With r²SCAN, we obtain for intermetallic Ca3Ag9Al2 in Immm, orthorhombic a ratio of absorption cross-section to particle volume for a small sphere suspended in water at wavelengths of 400 to 700 nm of 26 μm²/μm³ and a ratio of absorption cross-section to particle volume for a small sphere suspended in water at wavelengths of 700 to 1350 nm of 3.0 μm²/μm³.
With r²SCAN, we obtain for BaPtS3 (barium platinum sulfide) in P63/mmc, hexagonal an enthalpy of formation of -1.18 eV atom⁻¹.
Calculations on RbK2NpCl6 (rubidium potassium neptunium chloride) in P21/c, monoclinic with r2SCAN+U yield a magnitude of the K quadrupole coupling constant of 1.85 MHz and a frequency of the uppermost K NQR line of 1.03 MHz.
Calculations on CsK2LaCl6 (cesium potassium lanthanum chloride) in R3, rhombohedral with r2SCAN+rVV10 yield a d_NN(La–Cl) of 2.80 Å, a d_NN(K–Cl) of 3.03 Å and a d_NN(Cs–Cl) of 3.35 Å.